Calculations on ScAgNiGa (P-6m2) with HSEsol (remark: doubtful: it includes the strain energy of another functional's geometry) yield a relative energy vs. the P63mc polymorph of 9.32 meV/atom.